Formula & Space group & System & Method & Density of states within about 0.4 eV of the Fermi energy [states/eV per atom] \\
\hline
Ta3Nb4CN6 & P3m1 & As substituting for N (site 1 of 6), 4.17% As & GAM & 0.274 \\